Simulation summary

r²SCAN predicts that ZrCo₃Al₂ (P4/mmm, #123) has a Zr 4d PDOS at EF (states/eV/Zr atom) of 0.60, a Co 3d PDOS at EF (states/eV/Co atom) of 0.36 and an Al 3p PDOS at EF (states/eV/Al atom) of 0.13.
r²SCAN gives MgAu3Al (Pmmm) an Au 5d PDOS at EF (states/eV/Au atom) of 0.069 and an Al 3p PDOS at EF (states/eV/Al atom) of 0.36.
r²SCAN gives BaSr₄Al₉ (R3̄m, #166) a Ba 5d PDOS at EF (states/eV/Ba atom) of 0.41, a Sr 4d PDOS at EF (states/eV/Sr atom) of 0.43 and an Al 3p PDOS at EF (states/eV/Al atom) of 0.33.
r²SCAN gives Sr₂MgIn₃Sn₄ (P4̄m2, #115) a Sr 4d PDOS at EF (states/eV/Sr atom) of 0.16, an In 5s PDOS at EF (states/eV/In atom) of 0.11, an In 5p PDOS at EF (states/eV/In atom) of 0.19, a Sn 5s PDOS at EF (states/eV/Sn atom) of 0.063 and a Sn 5p PDOS at EF (states/eV/Sn atom) of 0.23.
r²SCAN predicts that TiCu4ZnAl2 (P4/mmm) has a Ti 3d PDOS at EF (states/eV/Ti atom) of 1.60, a Cu 3d PDOS at EF (states/eV/Cu atom) of 0.10, a Zn 3d PDOS at EF (states/eV/Zn atom) of 0.009 and an Al 3p PDOS at EF (states/eV/Al atom) of 0.26.
r²SCAN gives Y2Rh3Ge5 (Ibam) an Y 4d PDOS at EF (states/eV/Y atom) of 0.50, a Rh 4d PDOS at EF (states/eV/Rh atom) of 0.57, a Ge 4s PDOS at EF (states/eV/Ge atom) of 0.044 and a Ge 4p PDOS at EF (states/eV/Ge atom) of 0.29.
r²SCAN gives BaSc₂Sn₂O (P4/mmm, #123) a Ba 5d PDOS at EF (states/eV/Ba atom) of 0.13, a Sc 3d PDOS at EF (states/eV/Sc atom) of 0.43, a Sn 5s PDOS at EF (states/eV/Sn atom) of 0.024, a Sn 5p PDOS at EF (states/eV/Sn atom) of 0.35 and an O 2p PDOS at EF (states/eV/O atom) of 0.034.
r²SCAN predicts that Pt₂CuAg (R3m, #160) has a Pt 5d PDOS at EF (states/eV/Pt atom) of 0.51, a Cu 3d PDOS at EF (states/eV/Cu atom) of 0.14 and an Ag 4d PDOS at EF (states/eV/Ag atom) of 0.034.
r²SCAN gives Sc₄Zr₂Ga₃N₃ (C2/c, #15) a Sc 3d PDOS at EF (states/eV/Sc atom) of 0.51, a Zr 4d PDOS at EF (states/eV/Zr atom) of 0.71, a Ga 4s PDOS at EF (states/eV/Ga atom) of 0.027, a Ga 4p PDOS at EF (states/eV/Ga atom) of 0.23 and a N 2p PDOS at EF (states/eV/N atom) of 0.042.
r2SCAN+rVV10 predicts that RbRhNpS₃ (P2₁/m, #11) has a Rh 4d PDOS at EF (states/eV/Rh atom) of 1.11, a Np 6d PDOS at EF (states/eV/Np atom) of 0.11, a Np 5f PDOS at EF (states/eV/Np atom) of 0.60 and a S 3p PDOS at EF (states/eV/S atom) of 0.21.
r²SCAN predicts that Zr₃Co₂Si₄ (C2/m, #12) has a Zr 4d PDOS at EF (states/eV/Zr atom) of 0.43, a Co 3d PDOS at EF (states/eV/Co atom) of 0.45 and a Si 3p PDOS at EF (states/eV/Si atom) of 0.081.
r²SCAN gives Mn₂FeGeC (C2/m, #12) a Mn 3d PDOS at EF (states/eV/Mn atom) of 0.52, a Fe 3d PDOS at EF (states/eV/Fe atom) of 0.31, a Ge 4s PDOS at EF (states/eV/Ge atom) of 0.037, a Ge 4p PDOS at EF (states/eV/Ge atom) of 0.24 and a C 2p PDOS at EF (states/eV/C atom) of 0.11.
r²SCAN gives Y₅AuSe₄ (I4/m, #87) an Y 4d PDOS at EF (states/eV/Y atom) of 0.40, an Au 5d PDOS at EF (states/eV/Au atom) of 0.036 and a Se 4p PDOS at EF (states/eV/Se atom) of 0.043.
r2SCAN+rVV10 predicts that RbNiNpS3 (P21/m) has a Ni 3d PDOS at EF (states/eV/Ni atom) of 0.56, a Np 6d PDOS at EF (states/eV/Np atom) of 0.038, a Np 5f PDOS at EF (states/eV/Np atom) of 0.55 and a S 3p PDOS at EF (states/eV/S atom) of 0.062.
r²SCAN predicts that Fe₃GaN (R3̄m, #166) has a Fe 3d PDOS at EF (states/eV/Fe atom) of 0.27, a Ga 4s PDOS at EF (states/eV/Ga atom) of 0.010, a Ga 4p PDOS at EF (states/eV/Ga atom) of 0.033 and a N 2p PDOS at EF (states/eV/N atom) of 0.045.
r²SCAN predicts that FeCo2Ga4 (I4/mmm) has a Fe 3d PDOS at EF (states/eV/Fe atom) of 0.33, a Co 3d PDOS at EF (states/eV/Co atom) of 0.59, a Ga 4s PDOS at EF (states/eV/Ga atom) of 0.010 and a Ga 4p PDOS at EF (states/eV/Ga atom) of 0.10.
r²SCAN predicts that V₃₂N₃ (P2/m, #10) has a V 3d PDOS at EF (states/eV/V atom) of 1.06 and a N 2p PDOS at EF (states/eV/N atom) of 0.063.
r²SCAN gives SrMg₄Au₂ (P4₂/mnm, #136) a Sr 4d PDOS at EF (states/eV/Sr atom) of 0.70 and an Au 5d PDOS at EF (states/eV/Au atom) of 0.039.
r²SCAN predicts that BaPt₂In₂ (C2/c, #15) has a Ba 5d PDOS at EF (states/eV/Ba atom) of 0.41, a Pt 5d PDOS at EF (states/eV/Pt atom) of 0.28, an In 5s PDOS at EF (states/eV/In atom) of 0.083 and an In 5p PDOS at EF (states/eV/In atom) of 0.51.
r²SCAN gives ordered SrHf₀.₅Zr₀.₅As₂ (P2/m, #10) a Sr 4d PDOS at EF (states/eV/Sr atom) of 0.080, a Hf 5d PDOS at EF (states/eV/Hf atom) of 0.13, a Zr 4d PDOS at EF (states/eV/Zr atom) of 0.18, an As 4s PDOS at EF (states/eV/As atom) of 0.001 and an As 4p PDOS at EF (states/eV/As atom) of 0.085.
r²SCAN predicts that DyNi₄As₂ (P4₂/mnm, #136) has a Dy 5d PDOS at EF (states/eV/Dy atom) of 0.51, a Ni 3d PDOS at EF (states/eV/Ni atom) of 0.88, an As 4s PDOS at EF (states/eV/As atom) of 0.021 and an As 4p PDOS at EF (states/eV/As atom) of 0.37.
r²SCAN predicts that CePtAl (Pnma, #62) has a Ce 5d PDOS at EF (states/eV/Ce atom) of 0.54, a Ce 4f PDOS at EF (states/eV/Ce atom) of 1.62, a Pt 5d PDOS at EF (states/eV/Pt atom) of 0.11 and an Al 3p PDOS at EF (states/eV/Al atom) of 0.34.
r²SCAN gives Ag₂Pt₃O₈ (C2/m, #12) an Ag 4d PDOS at EF (states/eV/Ag atom) of 0.28, a Pt 5d PDOS at EF (states/eV/Pt atom) of 0.24 and an O 2p PDOS at EF (states/eV/O atom) of 0.18.
r²SCAN predicts that La₄InSn₃ (Pmm2, #25) has a La 5d PDOS at EF (states/eV/La atom) of 0.86, a La 4f PDOS at EF (states/eV/La atom) of 0.061, an In 5s PDOS at EF (states/eV/In atom) of 0.017, an In 5p PDOS at EF (states/eV/In atom) of 0.28, a Sn 5s PDOS at EF (states/eV/Sn atom) of 0.011 and a Sn 5p PDOS at EF (states/eV/Sn atom) of 0.23.
r²SCAN predicts that nickel ditelluride (Pa3̄, #205) has a Ni 3d PDOS at EF (states/eV/Ni atom) of 0.20, a Te 5s PDOS at EF (states/eV/Te atom) of 0.008 and a Te 5p PDOS at EF (states/eV/Te atom) of 0.12.
r2SCAN+rVV10 gives YSnTe (P4/nmm, #129) an Y 4d PDOS at EF (states/eV/Y atom) of 0.50, a Sn 5s PDOS at EF (states/eV/Sn atom) of 0.046, a Sn 5p PDOS at EF (states/eV/Sn atom) of 0.55, a Te 5s PDOS at EF (states/eV/Te atom) of 0.005 and a Te 5p PDOS at EF (states/eV/Te atom) of 0.24.
r²SCAN gives Sr₂AgZn₃Si₄ (P4̄m2, #115) a Sr 4d PDOS at EF (states/eV/Sr atom) of 0.29, an Ag 4d PDOS at EF (states/eV/Ag atom) of 0.12, a Zn 3d PDOS at EF (states/eV/Zn atom) of 0.021 and a Si 3p PDOS at EF (states/eV/Si atom) of 0.50.
r²SCAN gives Cr₂Pt₉Au (P4/mmm, #123) a Cr 3d PDOS at EF (states/eV/Cr atom) of 1.44, a Pt 5d PDOS at EF (states/eV/Pt atom) of 1.14 and an Au 5d PDOS at EF (states/eV/Au atom) of 0.33.
r²SCAN gives CrFe₃ (Immm, #71) a Cr 3d PDOS at EF (states/eV/Cr atom) of 1.03 and a Fe 3d PDOS at EF (states/eV/Fe atom) of 0.50.
r²SCAN predicts that Ta2Nb2C3 (C2/m) has a Ta 5d PDOS at EF (states/eV/Ta atom) of 0.57, a Nb 4d PDOS at EF (states/eV/Nb atom) of 0.57 and a C 2p PDOS at EF (states/eV/C atom) of 0.10.
r²SCAN gives CaIn₂N₂ (R3̄m, #166) a Ca 3d PDOS at EF (states/eV/Ca atom) of 0.001, an In 5s PDOS at EF (states/eV/In atom) of 0.003, an In 5p PDOS at EF (states/eV/In atom) of 0.004 and a N 2p PDOS at EF (states/eV/N atom) of 0.003.
r²SCAN predicts that Sc3Pt2Ga3 (P-62m) has a Sc 3d PDOS at EF (states/eV/Sc atom) of 0.69, a Pt 5d PDOS at EF (states/eV/Pt atom) of 0.15, a Ga 4s PDOS at EF (states/eV/Ga atom) of 0.035 and a Ga 4p PDOS at EF (states/eV/Ga atom) of 0.40.